Computed values

Calculations on In3AlP2Sb2 [Pmm2] with SOGGA yield a theoretical E_gap of 0.1 eV.

Calculations on stannite Cu2ZnSnSe4 (ε_biax = +2% in the (110) plane) with HISS yield a theoretical lowest direct bandgap of 1.077 eV, a total energy per atom referenced to zero strain of 7.263 meV per atom and an average in-plane stress (σ_xx + σ_yy)/2 (tensile > 0) of 2.479 GPa. In experiments on unstrained Cu2ZnSnSe4 (I-4), the band gap is 1.0 eV (direct).

Calculations on rock-salt InN (+3% [110] uniaxial strain) with GFN1-xTB (tight binding) yield a lowest zone-center optical phonon frequency (negative if imaginary) of 237.0 cm⁻¹.

Calculations on Y4Te3Se4 [C2/m] with r2SCAN meta-GGA (remark: doubtful) yield a hole effective mass (harmonic mean over directions) of 0.611 m_e.

With TPSS, we obtain for BaPdAgZn [R3m] a density of states within about 0.2 eV of the Fermi energy of 0.434 states/eV per atom and a ⟨v_F⟩ of 5.605 10⁵ m/s.

Calculations on Li2LaYTe4 [P2/m] with DFT (PBEsol) (remark: doubtful) yield an orientationally averaged electronic relative permittivity ε_r,∞ of 8.934 and a zero-frequency electronic refractive index (directional average) of 2.989.

Calculations on W3Ga [Pm-3n] with r2SCAN meta-GGA (remark: without LO-TO splitting) yield a highest phonon wavenumber at q = 0 (without LO–TO splitting) of 258 cm⁻¹.

Calculations on CdZn2S3 [I-4m2] (ε_biax = +2.25% in the (001) plane) with SCAN yield a hole effective mass (harmonic mean over directions) of 0.396 m_e.